Calculated properties

crystal & space group & functional & EFG V$_{zz}$ (Cs) [×10²¹ V/m²] & electric field gradient asymmetry η at the cesium nucleus & size of the Cs NMR quadrupolar coupling C$_Q$ [MHz] & maximum cesium nuclear quadrupole resonance (NQR) frequency [MHz] & EFG V$_{zz}$ (Ca) [×10²¹ V/m²] & electric field gradient asymmetry η at the calcium nucleus \\
\hline
CaCs$_2$H$_4$ & I4/mmm & r2SCAN meta-GGA & -0.194 & 0.00 & 0.016 & 0.003 & -0.94 & 0.00 \\